Simulation summary

## AlAu$_2$Ca$_2$ (No. 15)
DFT-r2SCAN results
rigidity modulus: 21 GPa
E: 57 GPa

## Si$_2$Te (No. 59)
r²SCAN+rVV10 results
volume per atom: 25.1 Å3/atom

## N$_3$ZnZr$_6$(100) slab (No. 11)
DFT-r2SCAN results
surface formation energy: 1.69 J/m²

## pyrite-type N$_2$Pd(211) slab (No. 205)
DFT-r2SCAN results
surface formation energy: 0.07 J/m²

## CrGeNb (No. 189)
derived from r²SCAN and from the RPA on formation and cohesion (on r²SCAN's orbitals) results
ΔE$_f$(RPA) − ΔE$_f$(DFT): -0.01 eV atom⁻¹

## SeSiY$_2$(100) slab (No. 141)
r²SCAN+rVV10 results
surface formation energy: 0.89 J/m²

## Zn2V4O9 (C2/c)
r²SCAN+U results
remark: the magnetic order is undecided
magnetic moment: 0.00 Bohr magnetons per atom

## V3N2 (R-3c)
r²SCAN+DMFT at 600 K results
magnetic-ion contribution to the states at the poorer edge of the DMFT gap (0 if there is no gap or a wide band sets it): 0.00 %

## Cu$_2$NiO$_3$ (No. 59), double counting: fixed, bands: r2scan, kelvin: 600
r²SCAN+DMFT at 600 K with a fixed double counting results
magnetic-ion contribution to the states at the poorer edge of the DMFT gap (0 if there is no gap or a wide band sets it): 36 %

## Bi$_2$Fe (No. 140)
DFT-r2SCAN results
ρ: 11.04 g/cc
E$_{hull}$ (compound itself excluded from the hull): 361 meV per atom
atomisation energy per atom: 2.71 eV atom⁻¹
DOS at E$_F$: 0.66 per eV per atom

## InMnO$_3$ (No. 194)
DFT-r2SCAN results
remark: the magnetic order is undecided
magnetic moment: 0.00 Bohr magnetons per atom

## Y2CSe (P63/mmc)
DFT-r2SCAN results
bulk modulus K: 104 GPa

## BK$_3$S$_3$ (No. 14)
DFT-r2SCAN results
heat of formation: -1.23 eV atom⁻¹

## SnF4 (I4/mmm)
DFT-HSE06 results
calculated band gap E$_g$: 5.67 eV

## Cl$_6$Li$_3$Tl (No. 12)
DFT-r2SCAN results
volume per atom: 22.0 Å3/atom

## Na6Ca3U2O12 (C2), (001) surface
DFT-r2SCAN results
remark: may be polar
surface formation energy: 0.87 J/m²

## Ag$_2$GeHgSe$_3$Te(111) slab (No. 8)
DFT-r2SCAN results
surface formation energy: 0.26 J/m²

## MgP$_4$(111) slab (No. 14)
DFT-r2SCAN results
remark: may be polar
surface formation energy: 0.82 J/m²

## Sr2NiCu (P63/mmc)
rev-vdW-DF2 results
magnetic moment: 0.00 Bohr magnetons per atom

## Gd3Ni6Ga2 (Im-3m)
r²SCAN+DMFT at 600 K with a fixed double counting, paramagnetic results
paramagnetic DMFT band gap: 0.0 eV
DMFT mass renormalization: 1.14
DMFT-calculated electronic heat capacity coefficient per f.u.: 27.5 mJ/(mol K²)
largest unscreened (instantaneous) local moment along one axis within DMFT: 1.00 μ_B
maximum single-axis long-lived local moment of the paramagnetic phase from DMFT: 0.04 μ_B

## Ta3O7F (Cmmm)
DFT-r2SCAN results
heat of formation: -3.16 eV atom⁻¹

## B20 SiTc
DFT-r2SCAN results
magnetic moment: 0.00 Bohr magnetons per atom

## Ba5(BO3)3I (C2221)
PBE0 results
magnetic moment: 0.00 Bohr magnetons per atom

## NNiSr (No. 62)
DFT-r2SCAN results
heat of formation: -0.65 eV atom⁻¹

## Mn$_3$O$_6$W (No. 148)
r²SCAN+U+rVV10 results
ρ: 6.22 g/cc
E$_{hull}$ (compound itself excluded from the hull): 22 meV per atom

## Ca$_2$Li (No. 129)
DFT-r2SCAN results
ρ: 1.34 g/cc
E$_{hull}$ (compound itself excluded from the hull): 18 meV per atom
atomisation energy per atom: 1.91 eV atom⁻¹
DOS at E$_F$: 0.96 per eV per atom

## V5Ge2B (I4/mcm)
DFT-r2SCAN results
bulk modulus K: 202 GPa

## BiCsO$_2$ (No. 15)
DFT-HSE06 results
calculated minimum direct band gap: 3.40 eV

## BGa$_3$N$_4$ (No. 8)
DFT-r2SCAN results
magnetic moment: 0.00 Bohr magnetons per atom

## Li$_3$O$_4$Pa (No. 139)
DFT-HSE06 results
calculated minimum direct band gap: 5.16 eV
calculated band gap with SOC: 4.64 eV

## AlMnPt (No. 194)
PBEsol+DMFT at 600 K with a fixed double counting results
magnetic-ion contribution to the states at the poorer edge of the DMFT gap (0 if there is no gap or a wide band sets it): 0.00 %

## Cr5Al2C3 (R-3m)
DFT-r2SCAN results
magnetic moment: 0.00 Bohr magnetons per atom